| Compound | Symmetry | Method | Bulk modulus [GPa] |
|---|---|---|---|
| ZrNb2W3 | P4/mmm | PET-MAD-S 1.6 (machine-learned potential) | 162 |